First-principles data

Within LDA, rhombohedral Y2CrN [R-3m, no. 166] ((0001)-plane biaxial strain: -1.5%) is found to have a D(E) averaged from about 0.2 eV below to about 0.2 eV above EF of 0.998 states/eV per atom, an average Fermi velocity of 2.197 10⁵ m/s, a spin polarisation in the vicinity of the Fermi level of -18.17 % and a largest on-site spin moment of 3.525 μB.
tetragonal MgHg2ZnTe4 [P-4m2, no. 115] was studied in LDA, where its B0 equals 46 GPa.
cubic Sc3GaN [Pm-3m, no. 221] was studied in GGA-PBEsol, where its electron-phonon resistivity at 300 K equals 20 uOhm cm.
Within r2SCAN+D3(BJ), N [Immm] (at 1.5 GPa) is found to have a cell volume per atom of 16 A^3/atom.
Within TM, rhombohedral CrMo3Ru2 [R-3m, no. 166] ((11-20)-plane biaxial strain: +2.4%, cell clamped out of plane) (remark: doubtful) is found to have a D(E) averaged from about 0.2 eV below to about 0.2 eV above EF of 0.719 states/eV per atom.
orthorhombic TiPd5 [Cmmm, no. 65] was studied in EAM (force field) (remark: without LO-TO splitting), where its maximum zone-center phonon frequency (no LO-TO splitting) equals 250 cm^-1.
orthorhombic Mg3Zn2O5 [Immm, no. 71] (at 2 GPa) was studied in GGA-PBEsol, where its cell volume per atom equals 9 A^3/atom.
Within HISS, orthorhombic Tl2SCl6 [Immm, no. 71] (remark: without LO-TO splitting) is found to have a maximum zone-center phonon frequency (no LO-TO splitting) of 335 cm^-1.
tetragonal Pt3Pd [I4/mmm, no. 139] ((001)-plane biaxial strain: +1.5%) was studied in AM05, where its D(E) averaged from about 0.2 eV below to about 0.2 eV above EF equals 1.762 states/eV per atom, its average Fermi velocity equals 3.077 10⁵ m/s, its energy difference ΔE with respect to the unstrained lattice equals 4.114 meV/atom and its average in-plane stress (σxx + σyy)/2 (tensile > 0) equals 2.924 GPa.
rhombohedral Li3LuBr6 [R3, no. 146] was studied in GGA-PBEsol, where its Debye temperature ΘD from the average sound velocity equals 186.7 K.
Within r²SCAN, LuGaO3 [R32] is found to have a cell volume per atom of 12 A^3/atom.
Within SevenNet-0+D3(BJ) (machine-learned potential), monoclinic CdSbO2Cl [P21/m, no. 11] is found to have a lowest ω_opt(Γ) (< 0 if imaginary) of 67.07 cm^-1.
triclinic PdS2Cl6 [P-1, no. 2] (at 4 GPa) was studied in PET-OMAD-S+D3(BJ) (machine-learned potential) (remark: doubtful: it relaxed to a cell whose proportions differ from the given one's by over 8%), where its cell volume per atom equals 20 A^3/atom.
hexagonal WSi2 (-1% [1-100] uniaxial strain) was studied in MACE-MPA-0 (machine-learned potential), where its lowest ω_opt(Γ) (< 0 if imaginary) equals 123.0 cm^-1.
tetragonal AgAl3 [P4/nmm, no. 129] was studied in LDA, where its calculated energy band gap equals 0.0 eV.
Within GGA-PBEsol, monoclinic Cu2Tl2STe3 [C2, no. 5] is found to have a cell volume per atom of 28 A^3/atom.
Within LDA, tetragonal Cs2PdH2 [I4/mmm, no. 139] is found to have a cell volume per atom of 24 A^3/atom.
monoclinic In2BiSbSe4 [P2/m, no. 10] was studied in GGA-PBEsol (remark: without LO-TO splitting), where its maximum zone-center phonon frequency (no LO-TO splitting) equals 136 cm^-1.
monoclinic TaIn2F8 [C2/m, no. 12] was studied in LDA, where its D(E) averaged from about 0.4 eV below to about 0.4 eV above EF equals 0.060 states/eV per atom.
cubic Ca2Si [Fm-3m, no. 225] (+3% [001] uniaxial strain) was studied in LDA, where its cell volume per atom equals 29 A^3/atom.
Within GGA-PBEsol, trigonal Sc3InO6 [P-3m1, no. 164] is found to have a n∞ (orientational average) of 2.163 and a double refraction (ne − no) of -0.034.
Within r²SCAN, monoclinic InGaAlN3 [Cm, no. 8] ((010)-plane biaxial strain: +1.6%) is found to have a maximum first-shell Al–neighbour separation r_max of 1.925 Å and an εzz (z normal to the (010) plane) of -0.873 %.
Within SevenNet-l3i5 (machine-learned potential), rhombohedral Ga3Al2N4As [R3m, no. 160] (remark: doubtful: it relaxed to a cell whose proportions differ from the given one's by over 8%) is found to have a lowest ω_opt(Γ) (< 0 if imaginary) of 49.21 cm^-1.
tetragonal Mg2Zn3O5 [I-4m2, no. 119] (at 6 GPa) was studied in PET-OMAD-S+D3(BJ) (machine-learned potential), where its isotropic average of the lattice thermal conductivity tensor at room temperature equals 21.78 W m⁻¹ K⁻¹, its in-plane (⊥ c) lattice thermal conductivity at room temperature equals 26.36 W m⁻¹ K⁻¹ and its average κL at room temperature (isotopically pure) equals 23.13 W m⁻¹ K⁻¹.
Within PET-OMAD-S (machine-learned potential), triclinic AlGa3Se6 [P1, no. 1] (at the lattice parameters of AlGa3S6) (remark: without LO-TO splitting) is found to have a maximum zone-center phonon frequency (no LO-TO splitting) of 420 cm^-1.
Within PET-MAD-S 1.6 (machine-learned potential), tetragonal Fr2NbSeBr5 [I4mm, no. 107] (remark: without LO-TO splitting) is found to have a maximum zone-center phonon frequency (no LO-TO splitting) of 338 cm^-1.
rhombohedral Ga5Al2SbAs6 [R3m, no. 160] (+1% [11-20] uniaxial strain) was studied in GFN1-xTB (tight binding), where its energy difference ΔE with respect to the unstrained lattice equals 0.452 meV/atom and its stress along the uniaxial loading direction (positive for tension) equals 0.651 GPa.
orthorhombic SrZnC2N4 [Cmcm, no. 63] was studied in GGA-PBEsol, where its ⟨ε∞⟩ equals 3.647 and its n∞ (orientational average) equals 1.910.
Within HSE06, ZrTaIrSi2 [F222] (remark: doubtful: it relaxed to a cell whose proportions differ from the given one's by over 8%) is found to have a cell volume per atom of 17 A^3/atom.
CaPb2SnTe4 [P4/mmm] was studied in HSE06 (remark: without LO-TO splitting), where its maximum zone-center phonon frequency (no LO-TO splitting) equals 149 cm^-1.
Within r²SCAN, rhombohedral CsYTl2I6 [R3, no. 146] is found to have a cell length a of 8.727 Å, a length of lattice vector c of 23.03 Å, a mass density of 4.566 g/cc, a nearest-neighbor distance averaged over all atoms of 3.209 Å and a mean bond length at the Tl site for 6-fold coordination of 3.519 Å.
Within LDA, fluorite-type PtSn2 is found to have a D(E) averaged from about 0.2 eV below to about 0.2 eV above EF of 0.342 states/eV per atom, an average Fermi velocity of 8.807 10⁵ m/s, a shear modulus (VRH average) of 27.80 GPa, a Young's modulus (Voigt–Reuss–Hill average) of 77.16 GPa, a C11 of 159.9 GPa and a C12 of 91.45 GPa.